r2SCAN meta-GGA predicts that Pd6Ge2S in P-62m has a density of electronic states at ε_F of 0.33 per eV per atom.

r2SCAN meta-GGA gives Cu6TiMoSe8 in P-42m a density of electronic states at ε_F of 0.12 per eV per atom.

r2SCAN meta-GGA gives tetragonal CaPd7Sb2 in I4/mmm, tetragonal a density of electronic states at ε_F of 0.34 per eV per atom.

r2SCAN meta-GGA predicts that tetragonal Sr2NiPt4Sb3 in P-4m2, tetragonal has a density of electronic states at ε_F of 0.53 per eV per atom.

r2SCAN meta-GGA gives orthorhombic Hf2TiNi3 in Pmmn, orthorhombic a density of electronic states at ε_F of 0.63 per eV per atom.

r2SCAN meta-GGA predicts that tetragonal CaPd2F11 in I4/mcm, tetragonal has a density of electronic states at ε_F of 0.68 per eV per atom.

r2SCAN meta-GGA gives trigonal Pd2InGa2 in P-3m1, trigonal a density of electronic states at ε_F of 0.28 per eV per atom.

r2SCAN meta-GGA gives tetragonal CaY2In2 in P4/mbm, tetragonal a density of electronic states at ε_F of 0.55 per eV per atom.